Computed values

r²SCAN+rVV10 on rescaled rev-vdW-DF2 geometries predicts that substitutional Sb at a site 1.2 Å below the Cu(110) surface (off-site relaxation of Sb) (remark: the same calculation in rev-vdW-DF2 missed its lab check on pure metals) has a substitution energy (Sb taken from gaseous SbH3 minus 3/2 H2, Cu returned to solid Cu) of -1.90 eV and a segregation energy (from the like site 3.7 Å deep, negative if this site is favored) of -1.29 eV.
DD-PBE0 on HSE06 geometries predicts that substitutional Ge on the Si site (Ge$_\text{Si}$) in low quartz (SiO$_2$) (charge -1, spin 1/2, about C1 symmetry, nucleus: Si with 4 O at 1.60 to 1.64 Å, 2.97 Å from the atom with the most spin) (remark: a lower, rearranged state exists) has a net spin on the atom (in its Voronoi cell) of 0.002 electrons.
PBEsol ΔSCF on r²SCAN+rVV10 geometries predicts that a surface Ga atom (bonded to 5 O; 4.4 Å below the adsorbate-free surface's top heavy atom) beside the adsorbed product of the step O-AlMeCl* + H2O → O-AlCl(OH)* + CH4 (earlier: AlMe2Cl monomer binds at O-H and loses Me as CH4) on amorphous InGaZnO$_4$ with a surface OH density of 6.9 nm⁻² (surface coverage 0.86 nm⁻²) (remark: its lab check passed, but had no case like this; one small patch, and a learned potential made the glass; the surface is metastable, as it has a lower form; the product may have lower forms) has a core-level Ga 2p3/2 binding-energy shift (relative to the substrate's own line) of 0.26 eV.
ωB97M-V/SMD//B3LYP-D4 predicts that aqueous-phase Si-N cleavage by HF + HCl in Si(NH$_2$)$_3$-NHSiH$_3$ (SiN cluster model) (3 additional explicit water molecules, 1 M preassociated etchant, associative pathway) (remark: this method missed its lab check) has a Gibbs energy of the reactant complex relative to the separated reactants (25 °C) of -40.3 kJ/mol, a Gibbs energy of the first transition state relative to the separated reactants (Si-F forms, 25 °C) of -29.2 kJ/mol, a Gibbs energy of the first intermediate relative to the separated reactants (adduct, 25 °C) of -121.9 kJ/mol, a Gibbs energy of the second transition state relative to the separated reactants (Si-O forms, 25 °C) of -67.0 kJ/mol, a Gibbs energy of the second intermediate relative to the separated reactants (adduct, 25 °C) of -75.2 kJ/mol and a Gibbs energy of the third transition state relative to the separated reactants (2 H transfers, 25 °C) of -69.5 kJ/mol.
HSE06 gives substitutional Cu on the Ga site (Cu$_\text{Ga}$) in ZB GaAs (q = -2) a distance from Cu to As (the 4 nearest As) of 2.37 Å and a stretching force constant between Cu and As (the 4 nearest As) of 4.3 eV/Å².
PBE0-D3(BJ)//ωB97X-D3(BJ) gives gaseous Fe(C2H4)(CO)3 (name: tricarbonyl(ethylene)iron) (remark: not checked against measurements; a ground state's spin is unsure) a vertical ionization energy of 7.51 eV, an adiabatic ionization energy of 6.92 eV, a vertical electron affinity of 1.32 eV and an adiabatic electron affinity of 1.98 eV.
RPBE//rev-vdW-DF2 gives the dissociation step *CH$_3$OH → *CH$_3$ + *OH on F/Mo(110) with 10.7 F atoms per nm² already on the surface (in-plane cell area 1.12 nm²) (remark: the layer has a lower arrangement that the search missed; counts from the reactant's rearranged layer; the top may be too high, as its layer is in a higher form than the reactant's; any barrier to entering the layer is left out) an energy of the transition state relative to the gas-phase reactant of 1.27 eV.
r²SCAN+rVV10//rev-vdW-DF2 predicts that the reaction Ni(CH3N(CH3)CH2CHN(CH3)CH3)* → Ni* + CH3N(CH3)CH2CHN(CH3)CH3* on Al/Ni-terminated NiAl(110) (remark: this method puts whole depositions too far uphill) has a reaction energy (each species adsorbed separately) of 0.54 eV.
harmonic transition-state theory on r²SCAN+rVV10//rev-vdW-DF2 predicts that the reaction CH3CH2CH2CH* → CH3CH2CH2C* + H* on Si-terminated ZrSi2(021) (axes c < a < b) (remark: the same calculation in rev-vdW-DF2 missed its lab check on barriers) has a log10 of the forward rate constant in s⁻¹ (200 °C) of 5.0, a log10 of the forward rate constant in s⁻¹ (300 °C) of 6.4, a log10 of the forward rate constant in s⁻¹ (400 °C) of 7.4 and a log10 of the backward rate constant in s⁻¹ (300 °C, per site at unit coverages) of 2.3.
B3LYP-D4/C-PCM with no outer waters gives aqueous [In(C2H6O2)(H2O)5]³⁺ (octahedral, singlet, ligand bound by 1 alcohol OH, protonated at alcohol O and coordinated alcohol O; ligand, in any protonation state: ethylene glycol) a bond length from In to the ligand's alcohol OH of 2.223 Å, a shortest bond length from In to water of 2.188 Å and a longest bond length from In to water of 2.203 Å.
r²SCAN+rVV10 predicts that the reaction AsH3(g) → AsH2* + H* (dissociative adsorption) at facing atoms of two dimer rows (bare Si and bare Si) on clean silicon (001) surface with a 2×1 reconstruction (A = 2.36 nm² per surface cell) has a As-Si distance at the transition state (a bond that the reaction forms) of 2.43 Å, a H-Si distance at the transition state (a bond that the reaction forms) of 1.97 Å, a As-H distance at the transition state (a bond that the reaction breaks) of 1.73 Å and a lower bound on the transition state's imaginary frequency of 509 cm-1.
B2GP-PLYP-D3(BJ)//ωB97X-D3(BJ) predicts that the gas-phase dissociative electron attachment e⁻ + PhCHO → Ph⁻ + HCO (parent molecule: benzaldehyde) (remark: not checked against measurements) has a thermochemical threshold energy at 0 K of 3.14 eV.
RPBE//r²SCAN+rVV10 gives the rearranged bare (0001) surface of β-Si$_3$N$_4$ after fluorine replaces 1.3 nitrogen atoms per square nanometer in a ratio of 3 F to one N (surface area of 1.50 nm² per cell) (remark: a rebuilt layer, which a real surface needn't reach) a shift of the vacuum level from the unmodified surface (against the potential deep in the slab) of 0.51 eV.
LC-ωPBE-D3(BJ)/SMD//B3LYP-D4 with no outer waters gives the aqueous equilibrium [Sn(H2O)5]²⁺ + C2H4NO2⁻ ⇌ [Sn(C2H4NO2)(H2O)2]⁺ + 3 H2O (ligand, in any protonation state: glycinate) (remark: the same calculation in ωB97M-V/SMD missed its lab check; the method's mean absolute error on like measurements is 8.8 log units) a log10 of the binding constant at 25 °C of 19.7.
B2GP-PLYP-D3(BJ)//ωB97X-D3(BJ) gives the gas-phase dissociative electron attachment e⁻ + RhMeF2 → RhMeF⁻ + F (remark: not checked against measurements) a thermochemical threshold energy at 0 K of 1.89 eV.
RPBE//rev-vdW-DF2 predicts that atomic Cu adsorbed on Al-terminated θ-CuAl2(001) precovered with 8.2 Cl per nm² (1.46 nm² cell) (remark: the same calculation in rev-vdW-DF2 missed its lab check on clean surfaces; the surface itself rearranges; an adsorbed atom has sunk below the surface) has a formation energy (against Cu(s)) of -0.53 eV and a change in adsorption energy from the clean surface (positive if weaker) of -0.85 eV.
HSE06+rVV10 on r²SCAN+rVV10 geometries predicts that one Cr atom on free-standing monolayer 1H-MoSe2 with O in place of one Se of the upper face (remark: the same calculation in r2SCAN+rVV10 missed its lab check) has a binding energy (at its deepest site, against the free atom, positive if bound) of 1.25 eV, an energy relative to the free atom (at the transition state for passing through) of 0.99 eV, an energy relative to an adatom on the pristine sheet (at its deepest site) of -0.22 eV and an energy relative to an adatom on the pristine sheet (at the transition state for passing through) of 2.02 eV.
r²SCAN ΔSCF on r²SCAN+rVV10 geometries predicts that an F atom (bonded to 2 Al of the surface) of reacted NF3 (split into NO (with O from the slab, with no bond to the surface) and 3 × F (on Al)) on F-terminated amorphous Al$_2$O$_3$ (7.2 F nm⁻²) (surface coverage 0.90 nm⁻²) (remark: not checked against measurements; one small patch, and a learned potential made the glass; the surface is metastable, as it has a lower form; other products may be lower) has a core-level F 1s binding-energy shift (relative to F bonded to N in gaseous NF3) of -1.43 eV, an initial-state part of the F 1s shift (relative to F bonded to N in gaseous NF3) of -0.39 eV and a final-state (screening) part of the F 1s shift (relative to F bonded to N in gaseous NF3) of -1.04 eV.
PBE0-D3(BJ)//ωB97X-D3(BJ) predicts that the gas-phase ion-pair formation e⁻ + ZnMe(SH) → ZnMe⁺ + SH⁻ + e⁻ (remark: not checked against measurements) has a thermochemical threshold energy at 0 K of 8.76 eV.
HSE06 on r²SCAN+rVV10 geometries gives an unsupported 8-cation-layer Hf$_{0.5}$Zr$_{0.5}$O$_2$ (011) slab cleaved from the monoclinic P21/c phase (Hf and Zr on alternate atomic planes, top and bottom surfaces each with 1 O exchanged for 1 NH per 38 Å² cell) (remark: not checked against measurements; sensitive to the arrangement of H; the k-mesh can miss a band edge) an ionisation energy (face with the higher vacuum level) of 6.72 eV, an ionisation energy (face with the lower vacuum level) of 6.66 eV, an electron affinity (face with the higher vacuum level) of 1.63 eV, an electron affinity (face with the lower vacuum level) of 1.58 eV and a calculated band gap (counting any surface states) of 5.1 eV.
PBE0-D3(BJ)/SMD//B3LYP-D4 with no outer waters predicts that the aqueous equilibrium [Fe(H2O)6]²⁺ + NO3⁻ ⇌ [Fe(NO3)(H2O)5]⁺ + H2O (ligand, in any protonation state: nitrate) (remark: the same calculation in ωB97M-V/SMD missed its lab check; the method's mean absolute error on like measurements is 8.8 log units) has a log10 of the binding constant at 25 °C of 1.6.
HISS + one-dimensional multiphonon theory with HSE06 coupling gives the complex formed by an O vacancy and substitutional Zr on the Hf site (V$_\text{O}$–Zr$_\text{Hf}$) in monoclinic HfO$_2$ (P2$_1$/c) (O site surrounded by 4 Hf atoms averaging 2.20 Å away, m$_{tot}$(q = -1) = 1 μB, m$_{tot}$(q = -2) = 0 μB) (remark: the spin is unsure; such values missed their lab check badly, and real capture can be far faster) a direct multiphonon capture cross-section at 300 K (electron capture at charge -1) of 9.4e-18 cm².
r²SCAN+rVV10 gives O-deficient, Sr-doped monoclinic Hf$_{0.25}$Zr$_{0.75}$O$_2$ (P21/c), 3.12% of cation sites holding Sr and 1.56% of O sites empty for charge neutrality (σ = 0, single SQS configuration, Zr$_{24}$Hf$_7$SrO$_{63}$) a mean Born effective charge of Sr of 2.68 e, a mean Born effective charge of Zr of 5.24 e, a mean Born effective charge of Hf of 5.21 e and a mean Born effective charge of O of -2.62 e.
binary-encounter-Bethe (BEB) theory on Hartree-Fock orbitals with an ωB97M-V threshold gives gaseous MoCp(CO) (name: carbonyl(cyclopentadienyl)molybdenum) (remark: not checked against measurements; Hartree-Fock's electronic state may differ from DFT's; a ground state's spin is unsure) a total electron-impact ionization cross section at 8 eV of 0.432 Å², a total electron-impact ionization cross section at 10 eV of 1.29 Å², a total electron-impact ionization cross section at 12 eV of 2.67 Å², a total electron-impact ionization cross section at 15 eV of 4.57 Å², a total electron-impact ionization cross section at 20 eV of 8.31 Å² and a total electron-impact ionization cross section at 30 eV of 13.8 Å².